Computed values

Compound	Space group	Case	Method	Result
Ca₃SeC₃	P-6m2	-	HSE06	computed lowest direct band-gap energy E_dir 2.775 eV; reciprocal of the direction-averaged inverse hole effective mass 0.650 m₀
AuSr₂Sb	Fm-3m	(110)-oriented surface, 8.2 Å thick film	HSE06	computed lowest direct band-gap energy E_dir 0.497 eV